r2SCAN+U+rVV10 run on V2OCl4 [P4_2/mmc, tetragonal] finished: net magnetization = 0.00 Bohr magnetons per atom
r2SCAN+U run on Na8ZnMn2O3F8 [P3m1, trigonal] finished: bulk modulus K = 65 GPa
r2SCAN run on HfN (hafnium mononitride) [P6_3/mmc, hexagonal] finished: bulk modulus K = 277 GPa; vs lab value: HfN (Fm-3m): bulk modulus 260 GPa
r2SCAN+rVV10 run on FeBi [P4/nmm, tetragonal] finished: ΔEf = 0.32 eV per atom
r2SCAN+U+rVV10 run on CoSnF7 [P2_1/c, monoclinic] finished: largest atomic magnetic moment = 2.97 μ_B, magnetic polarization J = 0.00 T, energy of the lowest non-ferromagnetic order relative to the ferromagnetic state = -3 meV per magnetic atom
r2SCAN run on Li2Y2FeS5 [I4/mmm, tetragonal] finished: net magnetization = 0.00 Bohr magnetons per atom
r2SCAN run on CaIn2TiO6 [R3], no spin finished: volume = 12.1 Å³/atom
r2SCAN run on FeCo5Pd2N2 [I4/mmm, tetragonal] finished: density = 8.96 g/cm3, decomposition energy ΔEd (compound minus competing phases) = 11 meV atom⁻¹, cohesive energy = 4.66 eV per atom, electronic density of states at the Fermi level N(EF) = 0.78 per eV per atom